Computed values

- Ru_i in amorphous InGaZnO4, E_F at midgap: PBEsol on r²SCAN geometries (remark: not checked against measurements; a learned potential made the glass; the cell was lower at charge +3, which isn't counted) lowest-energy charge state 4 e
- Li_i in amorphous Zn2SiO4, E_F at midgap: DD-PBE0 on r²SCAN geometries (remark: not checked against measurements; a learned potential made the glass) lowest-energy charge state 1 e
- K_i in amorphous Zn2SiO4, E_F at midgap: r²SCAN (remark: not checked against measurements; a learned potential made the glass) lowest-energy charge state 1 e
- Na_i in amorphous ZrSiO4, E_F at midgap: DD-PBE0 on r²SCAN geometries (remark: not checked against measurements; a learned potential made the glass) lowest-energy charge state 1 e
- extra gallium atom in H-free silicon oxycarbide glass containing 9% C, E_F at midgap: PBEsol on r²SCAN geometries (remark: not checked against measurements; the glass is a bond-switching model) lowest-energy charge state 1 e
- an extra Li atom in amorphous Si2N2O, Fermi level at mid-gap: DD-PBE0 on r²SCAN geometries (remark: not checked against measurements; a learned potential made the glass; the guest binds to a flaw of the glass in some cells) lowest-energy charge state 1 e
- Cu_i in amorphous GeO2, E_F at midgap: PBEsol on r²SCAN geometries (remark: not checked against measurements; a learned potential made the glass) lowest-energy charge state 1 e
- Cu_i in amorphous MgAl2O4, E_F at midgap: r²SCAN (remark: not checked against measurements; a learned potential made the glass) lowest-energy charge state 1 e
- an extra Mo atom in amorphous Zn2SiO4, Fermi level at mid-gap: r²SCAN+rVV10 on r²SCAN geometries (remark: not checked against measurements; a learned potential made the glass; a higher charge may be more stable) lowest-energy charge state 3 e
- Sc_i in amorphous InGaZnO4, E_F at midgap: HSE06 on r²SCAN geometries (remark: not checked against measurements; a learned potential made the glass) lowest-energy charge state 3 e
- Mo_i in amorphous GeSe2, E_F at midgap: HSE06 on r²SCAN geometries (remark: not checked against measurements; a learned potential made the glass; no lower charge was tried; the guest binds to a flaw of the glass in some cells) lowest-energy charge state 0.00 e
- SiC (P63mc), B on C's site at the Si core of the basal 90° Shockley partial, 4H polytype, Burgers vector 1/3⟨1-100⟩, line along ⟨11-20⟩, glide plane (0001), core structure: glide set, with the double-period reconstruction, one defect per 12.3 Å of line: HSE06 on r²SCAN geometries (remark: not checked against measurements) lowest-formation-energy charge state in the dislocation core, E_F at midgap -1 e, equilibrium charge state q in the bulk for E_F = E_VBM + E_g/2 -1 e, Fermi level above the bulk VBM at which the defect at the core changes between charge states +1 and -1 1.46 eV, bulk defect level (+1/0) above E_v 0.01 eV, bulk defect level (0/-1) above E_v 0.59 eV